Simulation summary

Calculations on polar orthorhombic (Pca21) ZrO2 with Y on 6.25% of the cation sites and compensating vacancies on 1.56% of the O sites ((001) film, -1% biaxial strain, one Zr30Y2O63 SQS) with r²SCAN+rVV10 yield a volume per cation site of 33.80 Å³, an average polar anion displacement relative to the fluorite structure of 0.276 Å and an average biaxial film stress σf (compressive negative) of -4.5 GPa.

With r²SCAN+rVV10, we obtain for polar orthorhombic (Pca21) ZrO2 with Ba on 3.12% of the cation sites and compensating vacancies on 1.56% of the O sites ((111) film at +1% biaxial strain, one quasi-random Zr31BaO63 cell, lowest unconstrained path found for polarization reversal in 32 formula units) a transition-state cell volume normalized per cation site of 34.61 Å³ and a calculated bandgap (at the transition state) of 4.30 eV.

Calculations on polar orthorhombic (Pca21) HfO2 with Ca on 3.12% of the cation sites and compensating vacancies on 1.56% of the O sites ((111) film, +3% biaxial strain, Hf31CaO63 SQS cell, homogeneous polarization switching via the tetragonal phase) with r²SCAN+rVV10 (remark: the tetragonal structure is no minimum here, so the path may pass by others) yield a transition-state cell volume normalized per cation site of 34.06 Å³ and a calculated bandgap (at the transition state) of 4.48 eV.

With r²SCAN+rVV10, we obtain for wurtzite AlN alloyed with Li and Ta at 8.33% and 8.33% of the cation sites, respectively (zero pressure, one Al40Li4Ta4N48 SQS) a volume per cation site of 21.44 Å³, an axial ratio of 1.564 and a mean u parameter of 0.3907.

Calculations on HfO2 (polar orthorhombic, Pca2_1) with Ce on 6.25% of cation sites, dopants filling adjacent cation planes in turn, the planes perpendicular to the orthorhombic c axis of the polar phase (homogeneous switching, Pca2_1 → Pbcm → Pca2_1 with O crossing the cation planes, stress-free Hf30Ce2O64 cell) with r²SCAN+rVV10 yield a transition-state cell volume normalized per cation site of 32.79 Å³ and a calculated bandgap (at the transition state) of 2.34 eV.

Calculations on Hf0.5Zr0.5O2:Ga (6.25 cat%) in the monoclinic P21/c phase with compensating V_O on 1.56% of sites (εxx = εyy = +2% referred to the polar phase's (111) plane, this phase's own lowest-energy orientation, one SQS realization, Hf15Zr15Ga2O63) with r²SCAN+rVV10 yield a volume per cation site of 33.36 Å³ and an average biaxial film stress σf (compressive negative) of -2.3 GPa.

Calculations on layered hexagonal (held flat) Al0.67Sc0.33N with compensating vacancies on 2.08% of the cation sites and compensating vacancies on 2.08% of the N sites (zero pressure, one Al31Sc16N47 SQS) with r²SCAN+rVV10 yield a volume per cation site of 21.90 Å³ and an axial ratio of 1.251.

Calculations on non-polar orthorhombic (Pbcn) Hf0.5Zr0.5O2 with Mg on 3.12% of the cation sites and compensating vacancies on 1.56% of the O sites (stress-free, one quasi-random Zr16Hf15MgO63 cell) with r²SCAN+rVV10 yield a volume per cation site of 36.35 Å³.

Calculations on Sr-doped tetragonal (P42/nmc) HfO2 with Sr on 3.12% of cation sites and compensating vacancies on 1.56% of O sites (εxx = εyy = -3% referred to the polar phase's (111) plane, this phase's own lowest-energy orientation, one SQS realization, Hf31SrO63) with r²SCAN+rVV10 (remark: the tetragonal cell is distorted, and is tetragonal only on average) yield a volume per cation site of 33.55 Å³ and an average biaxial film stress σf (compressive negative) of -1.5 GPa.

With r²SCAN+rVV10, we obtain for ZrO2:Ce (Pca2₁, Ce on 9.38% of cation sites) (zero pressure, one Zr29Ce3O64 SQS) a volume per cation site of 34.62 Å³ and an average polar anion displacement relative to the fluorite structure of 0.271 Å.

With r²SCAN+rVV10, we obtain for polar orthorhombic (Pca21) ZrO2 with Cr on 12.5% of the cation sites and compensating vacancies on 3.12% of the O sites (stress-free, single Zr28Cr4O62 special quasirandom structure, collective polarization reversal through the Pbcm intermediate with oxygen crossing the cation planes) (remark: includes an atom's hop to another site) a transition-state cell volume normalized per cation site of 33.20 Å³ and a calculated bandgap (at the transition state) of 1.89 eV.

With r²SCAN+rVV10, we obtain for wurtzite GaN alloyed with Mg and Ti at 8.33% and 8.33% of the cation sites, respectively ((0001) film, 0% biaxial strain, one Ga40Mg4Ti4N48 SQS) a volume per cation site of 23.00 Å³, an axial ratio of 1.615, a mean u parameter of 0.3790 and an average biaxial film stress σf (compressive negative) of 0.0 GPa.

Calculations on polar orthorhombic (Pca21) ZrO2 with Gd on 6.25% of the cation sites and compensating vacancies on 1.56% of the O sites ((001) film at -1% biaxial strain, one quasi-random Zr30Gd2O63 cell, uniform polarization reversal through the tetragonal structure) with r²SCAN+rVV10 (remark: 4f levels left out) yield a transition-state cell volume normalized per cation site of 33.94 Å³ and a calculated bandgap (at the transition state) of 4.20 eV.

With r²SCAN+rVV10, we obtain for B-doped wurtzite AlN with B on 16.7% of cation sites ((0001) film, -2% biaxial strain, one Al40B8N48 SQS) a volume per cation site of 18.57 Å³, an axial ratio of 1.657, a mean u parameter of 0.3771 and an average biaxial film stress σf (compressive negative) of -11.2 GPa.

Calculations on polar orthorhombic (Pca21) ZrO2 with La on 3.12% of the cation sites and Nb on 3.12% of the cation sites (stress-free, one quasi-random Zr30LaNbO64 cell, lowest unconstrained path found for polarization reversal in 32 formula units) with r²SCAN+rVV10 yield a transition-state cell volume normalized per cation site of 34.26 Å³ and a calculated bandgap (at the transition state) of 3.85 eV.

Calculations on polar orthorhombic (Pca21) Hf0.5Zr0.5O2 with Mg on 3.12% of the cation sites and compensating vacancies on 1.56% of the O sites ((111) film, +1% biaxial strain, Zr16Hf15MgO63 SQS cell, homogeneous polarization switching via the tetragonal phase) with r²SCAN+rVV10 (remark: the tetragonal structure is distorted) yield a transition-state cell volume normalized per cation site of 33.70 Å³ and a calculated bandgap (at the transition state) of 4.57 eV.

With r²SCAN+rVV10, we obtain for polar orthorhombic (Pca21) Hf0.5Zr0.5O2 with Gd on 12.5% of the cation sites and compensating vacancies on 3.12% of the O sites ((001) film, -2% biaxial strain, one Hf14Zr14Gd4O62 SQS) a volume per cation site of 33.51 Å³, an average polar anion displacement relative to the fluorite structure of 0.244 Å and an average biaxial film stress σf (compressive negative) of -9.0 GPa.

With r²SCAN+rVV10, we obtain for zinc blende Al0.83Sc0.17N doped with 16.7% La on the cation sites (zero pressure, one Al32Sc8La8N48 SQS) a volume per cation site of 24.91 Å³.

Calculations on Ge-doped monoclinic Hf0.5Zr0.5O2 (P21/c) with 6.25% of cation sites substituted (εxx = εyy = +3% referred to the polar phase's (111) plane, this phase's own lowest-energy orientation, one SQS realization, Hf15Zr15Ge2O64) with r²SCAN+rVV10 yield a volume per cation site of 33.92 Å³ and an average biaxial film stress σf (compressive negative) of 1.2 GPa.

Calculations on wurtzite Al0.75Sc0.25N with La on 8.33% of the cation sites ((0001) film at -3% biaxial strain, one quasi-random Al32Sc12La4N48 cell, uniform polarization reversal through the layered hexagonal structure) with r²SCAN+rVV10 yield a transition-state cell volume normalized per cation site of 23.95 Å³, a transition-state c/a ratio of 1.699 and a calculated bandgap (at the transition state) of 1.91 eV.

With r²SCAN+rVV10, we obtain for antipolar Pbca-Hf0.5Zr0.5O2 with 3.12% of the host cations replaced by yttrium and 3.12% by tantalum (zero pressure, one Hf15Zr15YTaO64 SQS) a volume per cation site of 33.33 Å³.

Calculations on layered hexagonal (held flat) Al0.75Sc0.25N with Ca on 18.8% of the cation sites and compensating vacancies on 6.25% of the N sites (stress-free, one quasi-random Al27Sc12Ca9N45 cell) with r²SCAN+rVV10 yield a volume per cation site of 23.82 Å³ and an axial ratio of 1.233.

Calculations on Lu-doped tetragonal (P42/nmc) Hf0.5Zr0.5O2 with Lu on 6.25% of cation sites and compensating vacancies on 1.56% of O sites (zero pressure, one Hf15Zr15Lu2O63 SQS) with r²SCAN+rVV10 yield a volume per cation site of 33.28 Å³.

Calculations on sphalerite-structure AlN:(Zn,Zr) with 16.7 at.% Zn and 16.7 at.% Zr relative to all cations (zero pressure, one Al32Zn8Zr8N48 SQS) with r²SCAN+rVV10 yield a volume per cation site of 22.80 Å³.